HSE06 predicts that HfTaNb$_2$Ni$_4$Si$_8$ (No. 107) (remark: doubtful) has a mixing enthalpy with respect to P4mm HfNbNi$_2$Si$_4$ and P4mm TaNbNi$_2$Si$_4$ of 1.672 meV per atom.